Computed values

Crystal  Case  Functional  Remark  Result
bare Rh(111)  reaction SiMe3(NMe2) → SiMe3* + NMe2* (dissociative adsorption), 0.99 nm² cell  r2SCAN+rVV10  not checked against measurements; r2SCAN+rVV10's magnetism here may be an artefact  ΔE_rxn from the separated reactants to the product, at the most favourable site found -1.93 eV
the reaction Ir(acac)3* + O* → Ir(acac)2* + CH3C(O)2CHC(CH3)O* on Ir(100)  acac: acetylacetonate  optB88-vdW//rev-vdW-DF2  this method puts whole depositions too far uphill  surface reaction energy ΔE, each adsorbate in its own cell -1.70 eV